HSE06 predicts that a substitutional Ir impurity at the Hf site in monoclinic HfO2 in P2_1/c, #14 (charge -2, spin 1/2, about C1 symmetry, nucleus: O with 2 Hf at 1.94 to 1.95 Å, 2.96 Å from the atom with the most spin) (remark: this charge is never the stable one) has an a_iso(¹⁷O) of -3.30 MHz, a uniaxial hyperfine constant b of the oxygen-17 nucleus (A∥ = a + 2b) of -1.52 MHz, an e²qQ/h for ¹⁷O of 1.22 MHz, an asymmetry parameter of the electric-field-gradient (EFG) tensor of 0.55, a spin density integrated over the atom's Voronoi cell of 0.010 electrons and a N_p↑ − N_p↓ in the atom's PAW sphere of 0.006 electrons. HSE06 predicts that a substitutional Sc impurity at the Zr site paired with a substitutional N impurity at the O site in baddeleyite (ZrO2) (charge -1, spin 1/2, on the O site with 4 Zr at a mean 2.21 Å, about C1 symmetry, nucleus: O with 3 Zr at 2.13 to 2.25 Å and 1 Sc at 2.20 Å, 2.75 Å from the atom with the most spin) (remark: this charge is never the stable one) has an a_iso(¹⁷O) of -9.69 MHz, a uniaxial hyperfine constant b of the oxygen-17 nucleus (A∥ = a + 2b) of -5.00 MHz, an e²qQ/h for ¹⁷O of -0.79 MHz, an asymmetry parameter of the electric-field-gradient (EFG) tensor of 0.89, a spin density integrated over the atom's Voronoi cell of 0.028 electrons and a net s-electron spin within the atom's projector augmented-wave sphere of 0.001 electrons. HSE06 predicts that an interstitial Cu atom paired with a substitutional N impurity at the O site in α-Al2O3 (charge +3, spin 3/2, about C1 symmetry, nucleus: O with 4 Al at 1.85 to 1.98 Å, 2.58 Å from the atom with the most spin) has an a_iso(¹⁷O) of -5.00 MHz, a uniaxial hyperfine constant b of the oxygen-17 nucleus (A∥ = a + 2b) of -3.66 MHz, an e²qQ/h for ¹⁷O of 2.68 MHz, an asymmetry parameter of the electric-field-gradient (EFG) tensor of 0.37, a spin density integrated over the atom's Voronoi cell of 0.058 electrons and a net s-electron spin within the atom's projector augmented-wave sphere of 0.002 electrons. DD-PBE0 on HSE06 geometries gives a substitutional Na impurity at the Zn site paired with a substitutional Ag impurity at the Zn site in wurtzite ZnO (charge -1, spin 1/2, about Cs symmetry, nucleus: O with 3 Zn at 1.94 to 1.95 Å and 1 Ag at 2.26 Å, 2.26 Å from the atom with the most spin, mean of 2 alike) (remark: sensitive to the k-mesh) an a_iso(¹⁷O) of -22.4 MHz, a uniaxial hyperfine constant b of the oxygen-17 nucleus (A∥ = a + 2b) of -14.6 MHz and a spin density integrated over the atom's Voronoi cell of 0.084 electrons. DD-PBE0 on HSE06 geometries predicts that a substitutional Al impurity at the La site paired with a substitutional Al impurity at the La site in hexagonal La2O3 in P-3m1, #164 (charge +1, spin 1/2, about C1 symmetry, nucleus: O with 1 Al at 1.77 Å and 3 La at 2.53 to 2.66 Å, 3.04 Å from the atom with the most spin, mean of 2 alike) has an a_iso(¹⁷O) of -3.28 MHz, a uniaxial hyperfine constant b of the oxygen-17 nucleus (A∥ = a + 2b) of -5.27 MHz, an e²qQ/h for ¹⁷O of -1.30 MHz and a spin density integrated over the atom's Voronoi cell of 0.028 electrons. r²SCAN on HSE06 geometries predicts that a substitutional F impurity at the O site paired with a substitutional Ca impurity at the Y site in cubic Y2O3 in Ia-3, #206 (charge -1, spin 1/2, on the Y site with 6 O at a mean 2.28 Å, about C1 symmetry, nucleus: O with 4 Y at 2.21 to 2.28 Å, 2.25 Å from the atom with the most spin) (remark: in a test radical the isotropic part was over 25% off the all-electron value) has an a_iso(¹⁷O) of -16.5 MHz and a uniaxial hyperfine constant b of the oxygen-17 nucleus (A∥ = a + 2b) of -3.96 MHz. PBEsol on HSE06 geometries gives an interstitial H atom paired with a substitutional Ga impurity at the Mg site in periclase (MgO) (charge +1, spin 1/2, about C4v symmetry, nucleus: O with 1 Ga at 1.85 Å and 5 Mg at 2.11 to 2.17 Å, 3.55 Å from the atom with the most spin) (remark: this charge is never the stable one) an a_iso(¹⁷O) of -12.3 MHz, a uniaxial hyperfine constant b of the oxygen-17 nucleus (A∥ = a + 2b) of -1.73 MHz, an e²qQ/h for ¹⁷O of -2.80 MHz and a spin density integrated over the atom's Voronoi cell of 0.009 electrons. HSE06 predicts that Al on Si's site next to interstitial Li in α-quartz SiO2 in P3221 (charge -1, spin 1/2, about C1 symmetry, nucleus: O with 2 Si at 1.60 to 1.67 Å, 1.67 Å from the atom with the most spin) (remark: this charge is never the stable one) has an a_iso(¹⁷O) of -98.2 MHz, a uniaxial hyperfine constant b of the oxygen-17 nucleus (A∥ = a + 2b) of -14.7 MHz, an e²qQ/h for ¹⁷O of -4.93 MHz, an asymmetry parameter of the electric-field-gradient (EFG) tensor of 0.44, a spin density integrated over the atom's Voronoi cell of 0.112 electrons and a net s-electron spin within the atom's projector augmented-wave sphere of 0.011 electrons.